DFT results

CsH2PO4 (space group P21/m) by revPBE (remark: doubtful: it includes the strain energy of another functional's geometry) -> ΔH$_f$ -1.73 eV per atom; vs lab value: formation enthalpy -374 kcal/mol (298 K)